At the GGA-PBE level, defect chalcopyrite ZnGa2Se4 (ε_biax = +2% in the (001) plane, all other strains zero) shows a mh* (harmonic average over directions) of 0.311 m_e.